Relaxed structures from a DFT study of these cases:
- a regular C-C bond with added N near the interface of SiO2 on the polar faces of 4H-SiC (model 4)
- a regular C-C bond near the interface of SiO2 on the polar faces of 4H-SiC (model 4)

They can include metastable forms and reference structures, such as a clean host or a free molecule. Learned potentials proposed many of the starting structures, and made any amorphous part.

A periodic cell (C92H8NO62Si118, charge +1), relaxed in r2SCAN:
281
Lattice="11.0972 0 0 -0.4268 11.089 0 -0.2095 -0.4619 25.8273" pbc="T T T"
C 10.203 9.219 0.55
C 8.874 4.13 0.64
C 1.632 0.401 0.705
C 9.725 1.131 0.714
C 6.702 1.926 0.685
C 0.749 3.337 0.708
C 7.165 9.965 0.684
C 4.169 10.678 0.738
C 3.756 2.586 0.822
C 5.91 4.725 0.802
C 2.932 5.546 0.774
C -0.057 6.288 0.76
C 8.032 7.041 0.786
C 5.059 7.747 0.825
C 2.171 8.572 0.762
Si 6.305 0.161 1.247
Si 8.909 10.466 1.249
Si 0.338 1.616 1.337
Si 8.439 2.382 1.292
Si 2.465 3.828 1.346
Si 10.581 4.578 1.335
Si 1.666 6.8 1.298
Si 9.755 7.529 1.304
Si 0.791 9.757 1.305
Si 3.335 0.853 1.366
Si 7.616 5.314 1.363
Si 4.632 6.017 1.354
Si 6.758 8.246 1.384
Si 5.432 3.067 1.507
Si 3.829 8.983 1.508
C 6.336 0.143 3.192
C 0.347 1.613 3.23
C 8.456 2.365 3.209
C 10.587 4.573 3.233
C 1.646 6.807 3.216
C 9.748 7.539 3.216
C 0.779 9.74 3.212
C 8.897 10.476 3.179
C 3.339 0.862 3.261
C 5.462 3.075 3.345
C 2.474 3.829 3.25
C 7.61 5.309 3.258
C 4.64 6.033 3.26
C 6.761 8.271 3.269
C 3.795 9.002 3.345
Si 9.734 1.119 3.833
Si -0.07 6.308 3.839
Si 10.168 9.255 3.842
Si 7.188 10.002 3.842
Si 1.626 0.378 3.857
Si 6.765 1.849 3.876
Si 3.743 2.59 3.9
Si 0.766 3.341 3.858
Si 8.887 4.078 3.865
Si 5.91 4.815 3.901
Si 2.915 5.56 3.853
Si 8.046 7.04 3.868
Si 5.069 7.759 3.908
Si 2.059 8.516 3.875
Si 4.214 10.744 3.885
C 9.731 1.122 5.742
C 0.764 3.341 5.749
C 2.909 5.566 5.746
C -0.079 6.305 5.739
C 10.164 9.262 5.742
C 7.183 10.007 5.749
C 1.626 0.384 5.751
C 6.761 1.859 5.773
C 3.756 2.599 5.78
C 8.884 4.076 5.76
C 5.907 4.821 5.782
C 8.037 7.04 5.762
C 5.055 7.777 5.786
C 2.052 8.525 5.763
C 4.205 10.747 5.773
Si 11.013 -0.102 6.375
Si 8.034 0.632 6.401
Si 5.053 1.374 6.403
Si 2.042 2.115 6.379
Si 10.158 2.844 6.386
Si 7.184 3.585 6.404
Si 4.189 4.333 6.375
Si 1.197 5.069 6.362
Si 9.313 5.803 6.38
Si 6.328 6.546 6.402
Si 3.337 7.29 6.382
Si 0.344 8.03 6.378
Si 8.458 8.77 6.378
Si 5.48 9.512 6.398
Si 2.49 10.252 6.384
C 11.014 -0.093 8.278
C 8.026 0.639 8.313
C 5.051 1.378 8.308
C 2.041 2.128 8.27
C 10.152 2.844 8.298
C 7.178 3.591 8.314
C 4.188 4.336 8.259
C 1.194 5.071 8.255
C 9.304 5.802 8.279
C 6.311 6.553 8.293
C 3.334 7.296 8.275
C 0.342 8.034 8.28
C 8.452 8.772 8.28
C 5.476 9.52 8.307
C 2.491 10.26 8.285
Si 1.631 0.406 8.881
Si 9.729 1.119 8.936
Si 3.755 2.615 8.86
Si 0.757 3.36 8.892
Si 8.889 4.083 8.934
Si 5.885 4.826 8.899
Si 2.904 5.563 8.858
Si -0.085 6.296 8.88
Si 8.019 7.04 8.888
Si 5.035 7.798 8.911
Si 2.058 8.531 8.89
Si 10.158 9.274 8.892
Si 7.187 10.004 8.935
Si 4.195 10.745 8.937
Si 6.752 1.874 8.95
C 3.746 2.624 10.734
C 2.9 5.561 10.739
C 1.638 0.423 10.764
C 9.722 1.113 10.849
C 0.743 3.369 10.805
C 5.866 4.827 10.795
C -0.083 6.297 10.76
C 8.009 7.033 10.762
C 5.026 7.815 10.809
C 2.059 8.536 10.776
C 10.165 9.278 10.778
C 7.19 10.004 10.841
C 6.746 1.882 10.888
C 8.887 4.083 10.852
C 4.198 10.755 10.872
Si 2.462 3.842 11.325
Si 9.731 7.536 11.333
Si 3.337 0.925 11.396
Si 0.339 1.629 11.407
Si 5.418 3.111 11.413
Si 7.576 5.308 11.414
Si 4.585 6.09 11.38
Si 1.626 6.797 11.351
Si 6.751 8.273 11.428
Si 0.786 9.784 11.367
Si 6.355 0.142 11.512
Si 8.469 2.362 11.518
Si 10.582 4.618 11.499
Si 3.733 9.028 11.496
Si 8.896 10.462 11.516
C 4.528 6.153 13.246
C 1.655 6.751 13.193
C 9.72 7.523 13.154
C 0.833 9.843 13.215
C 0.357 1.624 13.264
C 2.512 3.711 13.297
C 7.506 5.258 13.298
C 6.76 8.226 13.319
C 6.415 0.081 13.404
C 3.376 1.165 13.385
C 8.543 2.338 13.441
C 3.567 2.7 13.445
C 4.968 3.205 13.355
C 10.594 4.64 13.52
C 3.711 9.083 13.479
C 8.921 10.409 13.553
Si 8.071 7.002 13.826
Si 1.663 0.456 13.884
Si 5.715 4.912 13.871
Si 2.886 5.539 13.853
Si 5.042 7.798 13.938
Si 10.334 9.118 13.949
Si 4.665 -0.229 14.028
Si 9.841 1.081 14.018
Si 0.762 3.304 13.973
Si -0.029 6.509 13.953
Si 1.884 8.476 13.952
Si 8.811 4.114 14.053
Si 7.158 9.875 14.08
Si 7.062 1.612 14.261
N 5.709 2.584 14.412
C 0.363 8.039 15.168
H 5.425 2.886 15.336
O 8.41 6.962 15.434
O 1.574 0.494 15.534
O 5.569 5.003 15.502
O 2.77 5.423 15.471
O 10.139 1.15 15.639
O 0.861 3.045 15.61
O 5.286 7.578 15.554
O 8.519 4.342 15.672
O 6.78 9.776 15.703
O 4.32 10.731 15.667
O 7.484 1.523 15.828
Si 0.515 1.551 16.209
H 0.344 8.097 16.251
Si 8.397 5.748 16.517
Si 5.536 6.288 16.521
Si 5.488 10.143 16.659
Si 2.894 5.41 17.089
Si 6.959 1.656 17.345
O 6.974 6.069 17.293
O 5.736 2.733 17.434
O 9.724 5.726 17.429
O 1.411 5.894 17.544
O 4.216 6.307 17.465
O 6.344 0.221 17.689
O 3.396 3.995 17.714
O 0.571 1.492 17.795
O 4.891 9.103 17.772
Si -0.045 6.145 18.247
O 8.162 1.912 18.374
Si 4.652 3.318 18.512
O -0.28 7.73 18.525
O -0.528 10.36 19.124
Si 0.313 0.85 19.259
Si 4.628 9.532 19.336
O 3.914 2.188 19.356
O 5.57 4.208 19.534
O 3.564 10.739 19.458
O -0.01 5.221 19.594
Si 0.03 8.914 19.593
O 1.629 8.976 19.748
Si 8.616 1.922 19.938
O 10.23 1.719 19.964
O 6.004 9.928 20.03
O 1.697 0.925 20.08
Si 3.311 0.933 20.143
O 2.222 6.431 20.229
O 4.061 8.283 20.207
O 8.041 3.353 20.482
Si 2.546 7.975 20.628
O 7.996 0.727 20.84
Si 6.521 3.862 20.823
Si 1.054 5.43 20.783
O 8.304 9.26 20.943
O -0.493 8.425 21.047
Si 7.098 10.299 21.119
O 1.794 4.128 21.409
O 5.851 2.593 21.555
O 3.718 1.085 21.71
O 8.577 6.725 21.705
O 6.541 5.14 21.81
Si 9.189 8.22 21.785
O 0.387 6.151 22.068
O 2.151 8.182 22.203
Si 4.62 2.169 22.488
O 6.567 10.034 22.622
Si 7.477 6.092 22.72
O 3.83 3.521 22.895
Si 2.467 4.35 22.89
Si 1.399 7.002 23.044
O 2.624 5.929 23.301
O 6.618 7.352 23.359
O 9.213 8.52 23.392
Si 6.238 8.914 23.742
O 5.223 1.551 23.866
O 8.209 5.17 23.873
O 4.631 9.03 23.954
O 2.964 -0.326 24.138
O 0.937 1.416 24.104
O 7.667 2.546 24.052
O 10.134 3.307 24.086
O 1.533 3.876 24.095
O -0.009 10.037 24.065
O 0.35 7.45 24.196
Si 10.384 8.662 24.513
Si 8.652 3.743 24.571
Si 1.458 0.004 24.673
Si 0.47 2.849 24.687
Si 6.276 2.284 24.856
Si 3.459 9.64 24.871
O 7.04 9.423 25.06
O 5.738 3.843 25.211
O 2.447 8.344 25.202
H 9.522 0.681 25.441
H 2.758 5.095 25.511
H -0.273 5.808 25.493
H 7.78 6.584 25.522
H 3.613 2.137 25.555
H 4.792 7.292 25.56

A periodic cell (C92H8NO62Si118, charge +1), relaxed in r2SCAN:
281
Lattice="11.0972 0 0 -0.4268 11.089 0 -0.2095 -0.4619 25.8273" pbc="T T T"
C 8.89 4.118 0.642
C 10.218 9.212 0.556
C 1.651 0.391 0.71
C 9.744 1.12 0.718
C 6.717 1.914 0.686
C 0.767 3.326 0.712
C 7.18 9.961 0.678
C 4.185 10.663 0.741
C 3.774 2.571 0.83
C 5.927 4.712 0.81
C 2.953 5.53 0.78
C -0.037 6.275 0.762
C 8.053 7.028 0.788
C 5.076 7.732 0.824
C 2.187 8.558 0.764
Si 6.321 0.149 1.251
Si 0.357 1.605 1.343
Si 8.456 2.369 1.293
Si 10.599 4.565 1.339
Si 1.687 6.784 1.302
Si 9.776 7.517 1.305
Si 0.81 9.745 1.308
Si 8.925 10.456 1.253
Si 3.354 0.838 1.374
Si 2.485 3.813 1.354
Si 7.634 5.3 1.37
Si 4.651 6.002 1.36
Si 6.777 8.235 1.374
Si 5.451 3.052 1.514
Si 3.848 8.968 1.51
C 6.358 0.125 3.195
C 0.372 1.595 3.236
C 8.479 2.345 3.212
C 10.612 4.553 3.238
C 1.672 6.786 3.222
C 9.774 7.52 3.217
C 0.805 9.723 3.217
C 8.921 10.458 3.181
C 3.363 0.843 3.268
C 2.499 3.808 3.259
C 7.633 5.289 3.264
C 4.664 6.013 3.266
C 6.785 8.253 3.262
C 3.819 8.983 3.348
C 5.485 3.055 3.352
Si 9.759 1.101 3.836
Si -0.043 6.286 3.843
Si 10.193 9.236 3.843
Si 7.211 9.982 3.839
Si 1.652 0.36 3.865
Si 6.788 1.828 3.882
Si 3.768 2.57 3.911
Si 0.793 3.32 3.869
Si 8.913 4.057 3.869
Si 5.933 4.794 3.909
Si 2.942 5.537 3.864
Si 8.071 7.021 3.865
Si 5.095 7.739 3.908
Si 2.085 8.495 3.878
Si 4.239 10.724 3.891
C 9.763 1.1 5.743
C -0.047 6.278 5.742
C 10.194 9.239 5.741
C 7.211 9.981 5.743
C 1.658 0.364 5.762
C 6.788 1.832 5.779
C 3.786 2.573 5.793
C 0.799 3.314 5.763
C 8.917 4.05 5.763
C 5.934 4.793 5.79
C 2.941 5.535 5.759
C 8.066 7.015 5.758
C 5.084 7.749 5.786
C 2.083 8.497 5.766
C 4.234 10.722 5.78
Si 8.067 0.605 6.396
Si 5.079 1.35 6.417
Si 2.081 2.092 6.405
Si 10.194 2.82 6.395
Si 7.217 3.558 6.405
Si 4.22 4.3 6.399
Si 1.23 5.042 6.376
Si 9.344 5.778 6.378
Si 6.359 6.518 6.401
Si 3.368 7.259 6.388
Si 0.373 8.003 6.377
Si 8.487 8.745 6.372
Si 5.512 9.481 6.395
Si 2.518 10.224 6.385
Si -0.479 10.963 6.376
C -0.046 -0.12 8.278
C 8.068 0.604 8.3
C 5.082 1.345 8.329
C 2.093 2.101 8.313
C 10.198 2.818 8.309
C 7.219 3.557 8.307
C 4.225 4.294 8.295
C 1.23 5.04 8.27
C 9.338 5.776 8.275
C 6.348 6.516 8.288
C 3.367 7.255 8.284
C 0.373 8.004 8.276
C 8.483 8.744 8.27
C 5.512 9.478 8.3
C 2.522 10.224 8.284
Si 1.667 0.372 8.889
Si 9.768 1.092 8.932
Si 6.798 1.836 8.937
Si 3.806 2.582 8.944
Si 0.804 3.332 8.929
Si 8.926 4.057 8.928
Si 5.932 4.789 8.908
Si 2.938 5.521 8.89
Si -0.052 6.267 8.879
Si 8.053 7.013 8.88
Si 5.072 7.752 8.909
Si 2.089 8.494 8.883
Si 10.187 9.246 8.881
Si 7.22 9.973 8.924
Si 4.229 10.697 8.92
C 1.675 0.379 10.78
C 9.769 1.085 10.844
C 6.807 1.831 10.837
C 0.805 3.339 10.842
C 8.927 4.063 10.839
C 5.927 4.787 10.793
C 2.937 5.506 10.769
C -0.051 6.269 10.758
C 8.045 7.017 10.75
C 5.068 7.749 10.808
C 2.086 8.492 10.767
C 10.187 9.252 10.762
C 7.219 9.975 10.834
C 4.235 10.677 10.838
C 3.828 2.572 10.895
Si 1.661 6.755 11.346
Si 9.761 7.513 11.322
Si 3.391 0.823 11.378
Si 0.377 1.603 11.424
Si 7.629 5.302 11.413
Si 4.633 6.012 11.388
Si 6.784 8.248 11.423
Si 0.802 9.734 11.352
Si 6.371 0.114 11.466
Si 8.515 2.339 11.487
Si 5.568 3.076 11.482
Si 2.518 3.801 11.475
Si 10.621 4.588 11.493
Si 3.77 8.942 11.466
Si 8.922 10.441 11.505
C 9.742 7.513 13.139
N 5.832 3.153 13.227
C 1.66 6.756 13.187
C 0.776 9.742 13.194
C 0.371 1.607 13.288
C 7.605 5.338 13.296
C 4.612 5.976 13.258
C 6.783 8.254 13.319
C 6.341 0.153 13.374
C 3.303 0.667 13.354
C 8.543 2.349 13.413
C 2.412 3.882 13.414
C 3.747 8.892 13.447
C 10.59 4.641 13.494
C 8.916 10.411 13.539
Si 8.116 7.038 13.834
Si 1.528 0.293 13.908
C 3.431 1.868 13.929
Si 5.91 4.784 13.86
Si 2.896 5.609 13.897
Si -0.023 6.491 13.94
Si 5.119 7.653 13.927
Si 9.79 1.093 14.009
Si 6.826 1.903 13.969
Si 0.717 3.332 14.008
Si 8.854 4.136 14.014
Si 1.867 8.433 13.952
Si 10.307 9.076 13.952
Si 4.265 10.589 13.981
Si 7.142 9.946 14.064
C 3.269 3.046 14.374
C 0.35 8.012 15.176
H 3.642 3.418 15.32
O 8.45 6.988 15.447
O 1.436 0.422 15.542
O 5.672 4.848 15.486
O 2.821 5.59 15.528
O 5.399 7.45 15.537
O 6.871 1.987 15.598
O 0.745 3.037 15.641
O 8.611 4.346 15.64
O 4.24 10.604 15.609
O 10.014 1.162 15.65
O 6.759 9.863 15.688
Si 0.409 1.531 16.208
H 0.338 8.055 16.257
Si 8.481 5.739 16.493
Si 5.63 6.149 16.498
Si 5.452 10.202 16.632
Si 2.898 5.561 17.149
Si 6.696 1.886 17.211
O 7.058 5.973 17.286
O 9.811 5.734 17.39
O 6.224 0.389 17.536
O 4.348 6.251 17.491
O 5.482 2.889 17.554
O 1.451 6.164 17.564
O 0.555 1.458 17.784
O 4.87 9.193 17.77
O 3.167 4.128 17.857
O 7.992 2.054 18.182
Si -0.027 6.228 18.261
Si 4.431 3.447 18.646
O -0.392 7.774 18.593
O 10.474 10.391 19.154
Si 0.216 0.88 19.254
Si 4.569 9.621 19.326
O 3.926 -0.258 19.46
O 3.704 2.289 19.455
O 0.05 5.241 19.559
Si -0.035 8.963 19.635
O 5.352 4.325 19.669
O 1.57 9.006 19.747
O 10.089 1.797 19.803
Si 8.469 1.99 19.757
O 5.958 9.993 19.998
O 1.568 0.938 20.142
Si 3.189 0.976 20.196
O 2.249 6.47 20.236
O 4.015 8.367 20.191
O 7.89 3.399 20.353
Si 2.514 8.027 20.628
O 7.924 0.777 20.699
Si 6.414 3.906 20.842
Si 1.085 5.455 20.771
O 8.262 9.299 20.941
O 10.579 8.501 21.11
Si 7.061 10.357 21.081
O 1.816 4.156 21.41
O 5.791 2.607 21.571
O 8.568 6.763 21.719
O 3.642 1.097 21.756
Si 9.148 8.272 21.808
O 6.531 5.154 21.858
O 0.392 6.18 22.04
O 2.133 8.222 22.204
Si 4.573 2.171 22.519
O 6.546 10.085 22.598
Si 7.482 6.112 22.741
Si 2.452 4.38 22.908
O 3.797 3.523 22.959
Si 1.387 7.03 23.036
O 2.616 5.962 23.302
O 6.633 7.385 23.37
O 9.18 8.568 23.414
Si 6.247 8.954 23.729
O 5.213 1.544 23.878
O 8.23 5.175 23.878
O 4.64 9.036 23.946
O 7.661 2.548 24.045
O 2.972 -0.341 24.142
O 0.999 1.437 24.109
O 10.128 3.264 24.091
O 1.481 3.934 24.093
O -0.019 10.064 24.076
O 0.329 7.471 24.18
Si 10.374 8.685 24.517
Si 8.655 3.735 24.572
Si 1.475 0.008 24.679
Si 0.477 2.85 24.692
Si 6.278 2.275 24.858
Si 3.469 9.628 24.874
O 7.041 9.472 25.05
O 5.749 3.835 25.219
O 2.457 8.329 25.202
H 9.543 0.67 25.445
H 2.78 5.076 25.517
H -0.249 5.796 25.494
H 7.806 6.563 25.524
H 3.63 2.121 25.564
H 4.805 7.276 25.558

A periodic cell (C92H8NO62Si118, charge -1), relaxed in r2SCAN:
281
Lattice="11.0972 0 0 -0.4268 11.089 0 -0.2095 -0.4619 25.8273" pbc="T T T"
C 8.883 4.114 0.641
C 10.21 9.208 0.553
C 1.644 0.386 0.706
C 9.736 1.115 0.715
C 6.71 1.909 0.68
C 0.761 3.322 0.707
C 7.175 9.954 0.691
C 4.179 10.658 0.736
C 3.767 2.567 0.824
C 5.919 4.707 0.806
C 2.946 5.526 0.774
C -0.044 6.271 0.758
C 8.044 7.024 0.787
C 5.071 7.728 0.821
C 2.182 8.553 0.759
Si 6.313 0.144 1.256
Si 0.35 1.601 1.343
Si 8.448 2.364 1.295
Si 10.593 4.561 1.341
Si 1.679 6.779 1.304
Si 9.768 7.512 1.308
Si 0.804 9.739 1.308
Si 8.919 10.452 1.262
Si 3.348 0.834 1.374
Si 2.478 3.809 1.355
Si 7.626 5.296 1.372
Si 4.644 5.998 1.362
Si 6.77 8.229 1.385
Si 5.444 3.048 1.514
Si 3.841 8.964 1.511
C 6.35 0.123 3.191
C 0.365 1.593 3.23
C 8.47 2.343 3.207
C 10.604 4.55 3.233
C 1.664 6.782 3.216
C 9.766 7.516 3.212
C 0.798 9.719 3.21
C 8.914 10.456 3.18
C 3.356 0.84 3.261
C 5.478 3.053 3.345
C 2.491 3.806 3.253
C 7.625 5.286 3.259
C 4.657 6.01 3.261
C 6.777 8.248 3.264
C 3.811 8.98 3.342
Si 9.751 1.099 3.84
Si -0.051 6.284 3.848
Si 10.186 9.232 3.847
Si 7.203 9.979 3.846
Si 1.644 0.357 3.868
Si 6.78 1.826 3.887
Si 3.761 2.567 3.914
Si 0.785 3.317 3.873
Si 8.905 4.054 3.874
Si 5.925 4.791 3.913
Si 2.934 5.534 3.868
Si 8.064 7.017 3.873
Si 5.086 7.736 3.915
Si 2.078 8.491 3.883
Si 4.23 10.721 3.896
C 9.753 1.1 5.734
C -0.055 6.276 5.738
C 10.185 9.236 5.733
C 7.202 9.98 5.738
C 1.649 0.362 5.752
C 6.78 1.831 5.772
C 3.778 2.572 5.784
C 0.791 3.313 5.756
C 8.909 4.049 5.758
C 5.927 4.792 5.784
C 2.933 5.534 5.753
C 8.058 7.013 5.754
C 5.075 7.747 5.781
C 2.075 8.494 5.759
C 4.226 10.72 5.772
Si 8.057 0.603 6.402
Si 5.071 1.348 6.424
Si 2.074 2.091 6.409
Si 10.187 2.818 6.402
Si 7.209 3.557 6.413
Si 4.212 4.298 6.404
Si 1.223 5.04 6.383
Si 9.336 5.777 6.386
Si 6.35 6.518 6.408
Si 3.359 7.257 6.398
Si 0.366 8.002 6.384
Si 8.477 8.745 6.378
Si 5.502 9.48 6.404
Si 2.51 10.222 6.391
Si 10.606 10.961 6.376
C -0.063 -0.121 8.258
C 8.057 0.604 8.293
C 5.074 1.343 8.316
C 2.085 2.101 8.297
C 10.192 2.818 8.304
C 7.212 3.557 8.303
C 4.219 4.294 8.284
C 1.224 5.039 8.265
C 9.331 5.776 8.272
C 6.339 6.521 8.283
C 3.359 7.253 8.281
C 0.364 8.004 8.271
C 8.472 8.745 8.264
C 5.501 9.479 8.294
C 2.512 10.223 8.272
Si 1.649 0.37 8.886
Si 9.756 1.09 8.939
Si 6.785 1.833 8.946
Si 0.802 3.329 8.94
Si 8.92 4.055 8.939
Si 5.924 4.793 8.913
Si 2.934 5.516 8.904
Si -0.056 6.267 8.889
Si 8.043 7.016 8.888
Si 5.061 7.757 8.925
Si 2.084 8.496 8.896
Si 10.176 9.248 8.885
Si 7.205 9.975 8.937
Si 4.217 10.699 8.941
Si 3.801 2.58 8.954
C 1.646 0.379 10.733
C 8.039 7.022 10.747
C 9.751 1.087 10.836
C 6.796 1.83 10.829
C 0.806 3.335 10.835
C 8.926 4.063 10.837
C 5.924 4.799 10.782
C 2.934 5.498 10.77
C -0.054 6.268 10.755
C 5.055 7.758 10.811
C 2.082 8.493 10.762
C 10.173 9.254 10.751
C 7.201 9.98 10.833
C 4.213 10.689 10.824
C 3.83 2.574 10.858
Si 9.759 7.517 11.322
Si 0.795 9.744 11.343
Si 3.348 0.836 11.425
Si 0.368 1.597 11.42
Si 7.628 5.305 11.416
Si 4.626 6.02 11.398
Si 1.665 6.753 11.354
Si 6.77 8.255 11.432
Si 6.334 0.118 11.489
Si 8.497 2.339 11.501
Si 5.558 3.082 11.47
Si 2.533 3.77 11.507
Si 10.629 4.582 11.502
Si 3.761 8.972 11.511
Si 8.906 10.444 11.512
C 9.749 7.52 13.134
C 3.251 0.705 13.248
N 5.889 3.201 13.175
C 1.679 6.738 13.186
C 0.775 9.751 13.172
C 0.34 1.607 13.275
C 7.628 5.356 13.291
C 4.614 5.982 13.264
C 6.772 8.261 13.322
C 6.321 0.169 13.387
C 8.523 2.352 13.419
C 2.49 3.775 13.429
C 10.619 4.63 13.49
C 3.753 8.938 13.463
C 8.901 10.414 13.529
Si 1.583 0.334 13.843
Si 5.926 4.806 13.84
Si 8.119 7.059 13.824
Si 2.896 5.534 13.882
Si -0.005 6.495 13.93
Si 5.08 7.691 13.929
Si 1.903 8.449 13.919
Si 10.323 9.091 13.936
Si 9.78 1.098 14.002
Si 6.774 1.908 13.976
Si 0.779 3.306 13.991
Si 8.873 4.133 14.004
Si 7.11 9.966 14.057
Si 4.147 10.824 14.068
C 3.844 1.671 14.237
C 3.434 2.934 14.343
H 3.86 3.509 15.157
C 0.369 8.023 15.155
O 8.45 7.013 15.443
O 1.43 0.391 15.494
O 5.74 4.874 15.475
O 2.816 5.589 15.523
O 5.398 7.472 15.545
O 10.016 1.156 15.647
O 6.917 2.018 15.609
O 0.758 3.022 15.632
O 8.643 4.369 15.636
O 6.785 9.877 15.7
O 4.186 10.375 15.662
Si 0.434 1.506 16.159
H 0.373 8.076 16.236
Si 8.491 5.76 16.475
Si 5.656 6.166 16.481
Si 5.447 10.147 16.623
Si 2.915 5.551 17.125
Si 6.67 1.867 17.192
O 7.08 5.997 17.294
O 9.821 5.765 17.388
O 6.155 0.383 17.503
O 4.374 6.22 17.483
O 5.505 2.915 17.576
O 1.482 6.187 17.577
O 0.582 1.425 17.748
O 4.975 9.152 17.846
O 3.148 4.141 17.9
O 7.957 1.991 18.204
Si -0.005 6.249 18.235
Si 4.434 3.463 18.639
O -0.369 7.792 18.602
Si 0.228 0.897 19.218
O 10.472 10.405 19.179
Si 4.582 9.651 19.342
O 3.894 -0.261 19.417
O 3.734 2.301 19.476
O 0.067 5.27 19.549
Si -0.031 8.977 19.643
Si 8.482 1.983 19.749
O 5.346 4.336 19.688
O 10.108 1.828 19.765
O 1.571 9.024 19.791
O 1.569 0.964 20.131
O 5.902 10.134 20.086
Si 3.19 0.979 20.169
O 4.032 8.413 20.246
O 7.895 3.394 20.35
O 2.279 6.492 20.263
Si 2.531 8.05 20.654
O 8.017 0.784 20.762
Si 6.418 3.898 20.833
Si 1.1 5.476 20.756
O 8.202 9.253 20.936
O 10.559 8.52 21.116
Si 7.072 10.387 21.118
O 1.815 4.168 21.398
O 5.805 2.597 21.575
O 3.65 1.076 21.738
O 8.579 6.745 21.729
Si 9.132 8.265 21.802
O 6.536 5.139 21.867
O 0.398 6.19 22.032
O 2.139 8.229 22.234
Si 4.572 2.157 22.5
O 6.585 10.107 22.646
Si 7.483 6.102 22.742
O 3.789 3.508 22.941
Si 2.447 4.373 22.896
Si 1.386 7.028 23.041
O 2.61 5.952 23.31
O 6.632 7.382 23.363
O 9.169 8.569 23.411
Si 6.255 8.951 23.739
O 5.204 1.54 23.871
O 8.228 5.171 23.887
O 4.645 9.04 23.943
O 7.653 2.544 24.045
O 2.966 -0.347 24.139
O 0.988 1.426 24.106
O 10.12 3.256 24.09
O 1.474 3.919 24.078
O -0.024 10.055 24.072
O 0.317 7.463 24.181
Si 10.363 8.679 24.516
Si 8.649 3.728 24.576
Si 1.469 -0.001 24.679
Si 0.471 2.843 24.689
Si 6.268 2.27 24.854
Si 3.466 9.623 24.871
O 7.046 9.445 25.066
O 5.739 3.831 25.213
O 2.453 8.324 25.194
H 9.534 0.662 25.442
H 2.772 5.072 25.512
H -0.258 5.791 25.491
H 7.794 6.564 25.524
H 3.622 2.118 25.558
H 4.805 7.272 25.556
